First-principles data

BaMg3(CO3)4 (R32) was studied in r2SCAN, where its mean on site force constant (Ba) equals 160 N/m, its mean on site force constant (Mg) equals 145 N/m, its mean on site force constant (C) equals 908 N/m and its mean on site force constant (O) equals 405 N/m. Within r2SCAN, La2Rh2Au (Cmmm) is found to have a plasma energy of 3.8 eV, a root mean square Fermi speed of 0.51 ×10⁶ m/s, a states of both spins at Fermi level of 0.51 per eV per atom, an electron phonon coupling lambda of 0.66, a transport electron phonon coupling of 0.64 and a phonon energy below which half of the transport coupling lies of 6.1 meV.